Simulation summary

[r2SCAN meta-GGA] O-site N with added H close to the a-Al2O3/a-InGaZn4O7 interface, 0.3 Å from interface 1 on the amorphous Al2O3 side (remark: one site in one model; one charge is only metastable; the glass itself may hold the carrier; the same calculation in HSE06 missed its lab check): transition level above valence band of amorphous InGaZn4O7 (+2/+1) = -0.17 eV
[r2SCAN meta-GGA] a-InGaZnO (In:Ga:Zn = 1:4:1), O atom (bonded to 3 Ga and 1 Zn; 3.07 Å from the defect) at an O vacancy holding one H (charge -1; as H on metal; the missing O was bonded to 2 Ga; nearest metals Ga at 1.9 Å, Ga at 2.3 Å, Zn at 2.6 Å, Ga at 2.9 Å and Zn at 3.0 Å) (remark: such values missed their lab check; a learned potential made the glass; metals trap two of the electrons, and in HSE06 such forms are almost never as stable as charge +1): quadrupole coupling C_Q of ¹⁷O = -1.43 MHz, field-gradient asymmetry η = 0.70
[DFT (PBEsol)] Q³ α-cristobalite SiO2(101) surface (4.9 SiOH nm⁻²), band of the Si-O stretch of OH bonded to Si (mixed with the bend of OH bonded to Si; motion of the slab's own bonds; 5 modes per cell) at the reacting site before the step O-H* + Hf(OEt)4 → O-Hf(OEt)3* + EtOH, 1.6 nm² supercell: mean length of the stretching bonds = 1.641 Å
[r2SCAN on HSE06 geometries] cubic yttrium sesquioxide in Ia-3, yttrium-site silicon (Si_Y), charge 0, spin 1/2, on the Y site with 6 O at a mean 2.28 Å, about C1 symmetry, nucleus: O with 1 Si at 1.66 Å and 3 Y at 2.52 to 2.75 Å, 2.65 Å from the atom with the most spin (remark: this charge is never the stable one; in a test radical the isotropic part was over 25% off the all-electron value): isotropic ¹⁷O hyperfine coupling a = -37.6 MHz, axial ¹⁷O hyperfine coupling b (A∥ = a + 2b) = -1.99 MHz